Simulation summary

r²SCAN+U predicts that Ag₄CoF₇ in P1̄, No. 2 has a number of 4d electrons per silver atom in filled states of 9.9, an occupied Ag 4d band centre relative to the VBM of -1.41 eV, a number of 3d electrons per cobalt atom in filled states of 6.7, an occupied Co 3d band centre relative to the VBM of -5.98 eV, a number of 2p electrons per fluorine atom in filled states of 5.7 and an occupied F 2p band centre relative to the VBM of -4.24 eV. r²SCAN+rVV10 predicts that C₁₆H₁₄Cl₂CuN₄S₂ in P2₁/c, No. 14 has an elastic modulus c11 of 19.7 GPa, an elastic modulus c12 of 15.8 GPa, an elastic modulus c13 of 8.2 GPa, an elastic modulus c22 of 28.0 GPa, an elastic modulus c23 of 9.6 GPa and an elastic modulus c33 of 26.9 GPa. r²SCAN gives La₂MgNbO₆ in P2₁/c, No. 14 a dNN(Nb–O) of 2.04 angstrom, a dNN(Mg–O) of 2.07 angstrom and a dNN(La–O) of 2.41 angstrom. r²SCAN gives NbON in P1, No. 1 a Pugh ratio (K/G) of 2.08, a longitudinal wave velocity of 8.08 km s⁻¹, a transverse acoustic velocity of 4.38 km s⁻¹, a vm of 4.88 km s⁻¹, a θ_Debye of 659 K and a minimum lattice thermal conductivity of 1.9 W/m-K. r²SCAN+rVV10 predicts that B₈S₁₆ in P2₁/c, No. 14 has a number of 2p electrons per boron atom in filled states of 2.3, a number of 3p electrons per sulfur atom in filled states of 4.2 and an occupied S 3p band centre relative to the VBM of -3.42 eV. r²SCAN predicts that BaFe₂Ga₃ in Cmcm, No. 63 has a Drude plasma frequency of 1.80 eV, a vF,rms of 2.04 ×10⁵ m/s, a resistivity–mean free path product (ρλ) of 33.4 ×10⁻¹⁶ Ω m², a minimum plasma frequency of 1.47 eV, a highest plasma frequency ωp in any direction of 2.30 eV and a best-axis ρλ of 21.1 ×10⁻¹⁶ Ω m². r²SCAN+rVV10 gives BaSn₂S₄ in Pnma, No. 62 an incompressibility of 33 GPa. r²SCAN+U gives NiCo₂AsO₆ in R3, No. 146 an E above hull of 41 meV per atom and a crystal density of 6.07 g cm⁻³. r²SCAN predicts that CsMn₄As₃ in P4/mmm, No. 123 has an effective mass of electrons in the (001) plane of 1.1 m₀ and a me* along c of 2.6 m₀. r²SCAN predicts that HoCrB4 in Pbam has a resistivity × MFP, worst axis of 297 ×10⁻¹⁶ Ω m². r²SCAN predicts that VFeCoSi in F4̄3m, No. 216 has a number of 3d electrons per vanadium atom in filled states of 4.0, a mean energy of the filled vanadium 3d states measured from the Fermi level of -2.81 eV, a number of 3d electrons per iron atom in filled states of 7.0, a mean energy of the filled iron 3d states measured from the Fermi level of -2.13 eV, a number of 3d electrons per cobalt atom in filled states of 7.9 and a mean energy of the filled cobalt 3d states measured from the Fermi level of -2.59 eV. HSE06 predicts that CrNbF₆ in I4/mmm, No. 139 has a calculated band-gap energy of 2.5 eV. r²SCAN + SOC predicts that Rb₂HgCl₄ in P2₁/m, No. 11 has a r2SCAN Eg w/ SOC of 3.22 eV. r²SCAN predicts that Ba₂Cu₂Cd₂S₅ in C2/m, No. 12 has a number of 5p electrons per barium atom in filled states of 6.0, an occupied Ba 5p band centre relative to the VBM of -13.11 eV, a number of 3d electrons per copper atom in filled states of 9.8, an occupied Cu 3d band centre relative to the VBM of -1.85 eV, a number of 4d electrons per cadmium atom in filled states of 10 and an occupied Cd 4d band centre relative to the VBM of -8.76 eV. r²SCAN predicts that CaAg₂AlS₄ in I4̄2m, No. 121 has a dNN(Al–S) of 2.26 angstrom, a dNN(Ag–S) of 2.53 angstrom and a dNN(Ca–S) of 2.90 angstrom. r²SCAN shifted to the HSE06 gap gives Ba₂WO₅ in Pnma, No. 62 a static index of refraction (electronic only) of 2.07, a high-frequency dielectric constant of 4.30, a 589 nm refractive index of 2.12, a Δn(λ → ∞) of 0.033, a refractive-index anisotropy at 589 nm of 0.037 and an Abbe number (νd) of 29. r²SCAN gives Ba3Gd4O9 in R32 a mh* (ab plane) of 8.0 m₀ and a mh* (∥ c) of 3.9 m₀. r²SCAN predicts that LaZrPt in P4/nmm, No. 129 has a volume per atom of 26 Å3/atom. r²SCAN predicts that TiSiTe₃ in R3̄, No. 148 has a Weiss temperature of 40 K. r²SCAN+rVV10 shifted to the HSE06 gap predicts that CsCeScS₅ in Cmcm, No. 63 has a calculated absorption threshold measured from the band-gap energy of 0.19 eV, an optical absorption edge at 10 μm⁻¹ (direct transitions only) of 2.43 eV, a direct absorption coefficient at 589 nm of 2.3 per μm and a maximum theoretical PV efficiency for a 0.5-micrometer-thick absorber (direct absorption only) of 21.5 %. r²SCAN gives Mn₂CrGa in P4/mmm, No. 123 a volume-normalised absorption cross-section of a small spherical particle in water over 400–700 nm of 15 μm²/μm³ and a volume-normalised absorption cross-section of a small spherical particle in water over 700–1350 nm of 4.9 μm²/μm³. r²SCAN predicts that Gd₂GeB₂O₈ in Pbcn, No. 60 has a largest on-site spin moment (sphere-integrated) of 6.86 Bohr magnetons and an E(best non-AM order) − E(best AM order) of -0.2 meV per magnetic atom. HSE06 gives RbZn(SO4)Cl in P21/c a calculated band-gap energy of 6.6 eV. r²SCAN predicts that BaAl₂TeO₆ in C2/c, No. 15 has an effective mass of holes at 15° to the ab-plane normal of 4.7 m₀, a m*h,b of 6.8 m₀ and a hole effective mass at 15° from the a axis of 9.8 m₀.